## bare noncrystalline HfO2, tricarbonyl(trimethylenemethane)ruthenium adsorbed on a full inhibitor layer of aniline (bound by aniline → C6H6N* + H*; 1.7 per nm²), 1.19 nm² cell
optB88-vdW//r2SCAN+rVV10 results
remark: not checked against measurements; one patch of a glass that a learned potential made
E_ads of the molecule (negative = bound): -0.93 eV

## amorphous Al2O3 with 7.2 OH per 100 Å² of surface, reaction MoCl5 → MoCl4* + Cl* at a full inhibitor layer of phenylphosphonic acid (bound by PhPO3H2 + OH* → PC6H6O3* + H2O; 3.6 per nm²), 1.11 nm² cell
r2SCAN+rVV10 results
remark: an unconfirmed saddle; one patch of a glass that a learned potential made; the slab has a lower form
transition-state Bader charge of the reacting Al atom: 2.59 e
transition-state Bader charge of the reacting O atom: -1.39 e
transition-state Bader charge of the reacting Mo atom: 2.08 e
transition-state Bader charge of the reacting Cl atom: -0.53 e

## Cu (111), bare, reaction HfCl4 → HfCl3* + Cl* at a full inhibitor layer of thiophene (bound by thiophene → C4H3S* + ½ H2; 4.7 per nm²), less one molecule per cell,, 1.48 nm² cell
optB88-vdW//r2SCAN+rVV10 results
remark: not checked against measurements; an unconfirmed saddle; the inhibitors move aside, over an unknown barrier
ETS − E(separated reactants): -0.33 eV
activation barrier relative to the adsorbed state: 0.10 eV
change in transition-state energy due to the inhibitor (inhibited − uninhibited, most favorable site on each): 0.37 eV

## amorphous Si3N4 with 4.3 NH2 and 4.3 NH per nm², tricarbonyl(trimethylenemethane)ruthenium adsorbed on a full inhibitor layer of pinacolborane (bound by HBpin + H* → BC6H12O2* + H2; 1.7 per nm²), 1.16 nm² cell, gas at 10 Pa
transition-state theory on ωB97M-V//r2SCAN+rVV10 results
remark: not checked against measurements; one patch of a glass that a learned potential made; the slab has a lower form; with estimated vibrations
log10 of the equilibrium fractional coverage of the molecular (non-dissociated) precursor state at 250 °C, ignoring its reactions: -8.3

## bare W(110), tetrakis(dimethylamido)hafnium adsorbed on a full inhibitor layer of phenylphosphonic acid (bound by PhPO3H2 → PC6H6O3* + ½ H2; 2.0 per nm²), less one molecule per cell,, 1.48 nm² cell, gas at 10 Pa
transition-state theory on optB88-vdW//r2SCAN+rVV10 results
remark: not checked against measurements; with estimated vibrations
log10 of the equilibrium fractional coverage of the molecular (non-dissociated) precursor state at 250 °C, ignoring its reactions: 0.0

## dried a-SiO2 with strained, exposed Si sites and 1.4 free OH/nm², tricarbonyl(trimethylenemethane)ruthenium adsorbed on a full inhibitor layer of butanethiol (bound by BuSH → C4H9S* + H*; 0.7 per nm²), 1.45 nm² cell, gas at 10 Pa
transition-state theory on HSE06-D3(BJ)//r2SCAN+rVV10 results
remark: not checked against measurements; one patch of a glass that a learned potential made; the slab has a lower form; with estimated vibrations
log10 of the equilibrium fractional coverage of the molecular (non-dissociated) precursor state at 250 °C, ignoring its reactions: -7.5

## Co (0001), bare, inhibitor layer of trimethoxy(propyl)silane (bound by Si(nPr)(OMe)3 → SiC6H15O3* + ½ H2), 1.47 nm² cell
RPBE//r2SCAN+rVV10 results
remark: r2SCAN+rVV10 missed its lab check on layers' densities and losses; a molecule has in effect broken
areal density at saturation (limit: no sites left, or further molecules bound more than 0.5 eV less strongly than the first): 0.7 molecules per nm²

## Si0.5Ge0.5(100)-(2×1) slab with one H adsorbed on each atom of the surface dimers, MoOCl4 adsorbed, 1.22 nm² cell
transition-state theory on r2SCAN+rVV10 results
remark: not checked against measurements; an electron probably moves on adsorption; one random arrangement of the alloy
Arrhenius parameter Ea of molecular desorption at 250 °C: 0.77 eV
log10(A_des / s⁻¹) for molecular desorption at 250 °C: 16.6
log10 of the rate constant for non-dissociative desorption in s⁻¹ at 150 °C: 7.4
log10 of the rate constant for non-dissociative desorption in s⁻¹ at 250 °C: 9.2
log10 of the rate constant for non-dissociative desorption in s⁻¹ at 350 °C: 10.3
log10 of the rate constant for non-dissociative desorption in s⁻¹ at 450 °C: 11.2

## bare TiN(100), reaction [C4H9S]* + SiH3(NSi2H6) → NSi2H6* + [C4H9S]SiH3 at a full inhibitor layer of butanethiol (bound by BuSH → C4H9S* + ½ H2; 5.6 per nm²), less one molecule per cell,, 1.78 nm² cell, gas at 10 Pa
transition-state theory on optB88-vdW//r2SCAN+rVV10 results
remark: not checked against measurements; a higher saddle may lie on the way; an unconfirmed saddle; its electronic state is in doubt; other bonds change too; the reference layer relaxed to a lower form; with estimated vibrations
log10 of the net rate per site in s⁻¹ at 150 °C, ignoring competing reactions: -22.8
log10 of the net rate per site in s⁻¹ at 250 °C, ignoring competing reactions: -19.1
log10 of the net rate per site in s⁻¹ at 350 °C, ignoring competing reactions: -16.6

## Ru (10-10), bare, bis(ethylcyclopentadienyl)ruthenium adsorbed, 0.92 nm² cell
rev-vdW-DF2//r2SCAN+rVV10 results
remark: this method missed its lab check on desorption; crowded by its periodic images; its electronic state is in doubt; r2SCAN+rVV10's magnetism here may be an artefact; the adsorbed molecule has a nearly broken bond
E_ads of the molecule (negative = bound): -3.55 eV

## hydroxylated hexagonal La2O3(0001), with 10.0 OH per nm², MoCl5 adsorbed, 1.20 nm² cell
transition-state theory on ωB97M-V//r2SCAN+rVV10 results
remark: not checked against measurements; includes a rearrangement of the surface; the slab has a lower form; the surface has many forms, and lower ones may exist
Arrhenius parameter Ea of molecular desorption at 250 °C: 4.65 eV
log10 of the rate constant for non-dissociative desorption in s⁻¹ at 150 °C: -36.5
log10 of the rate constant for non-dissociative desorption in s⁻¹ at 250 °C: -25.9
log10 of the rate constant for non-dissociative desorption in s⁻¹ at 350 °C: -18.7
log10 of the rate constant for non-dissociative desorption in s⁻¹ at 450 °C: -13.6

## (2×1)-reconstructed Si(100) with each dimer capped by one NH2 and one H (NH2 groups all on the same side of the row), reaction N-H* + Ru(tmm)(CO)3 → N-Ru(CO)3(tmm·H)* (Ru(tmm)(CO)3 = tricarbonyl(trimethylenemethane)ruthenium), 1.18 nm² cell, gas at 10 Pa
transition-state theory on optB88-vdW//r2SCAN+rVV10 results
remark: r2SCAN+rVV10 missed its lab check on sticking probabilities; the saddle may be that of another motion; with estimated vibrations
Arrhenius activation energy for reaction from the adsorbed state (250 °C): 0.99 eV
log10 of the forward rate constant from the adsorbed state (s⁻¹) at 250 °C: 2.2
log10 of the rate constant of the reverse reaction in s⁻¹ at 250 °C: 7.5
log10 of the site-normalised forward rate (s⁻¹) at 250 °C, reverse step neglected: -5.6